K/Nb co-doped perovskite CaTiO3 (2 K_Ca + 2 Nb_Ti per 8 f.u.), single quasirandom configuration, fully relaxed at zero pressure by LDA (remark: not checked against measurements; the perovskite cell's tilts and polarity may come from its cation order) -> ΔE vs. 0.75 CaTiO3 (perovskite) + 0.25 KNbO3 (perovskite) 117.5 meV per formula unit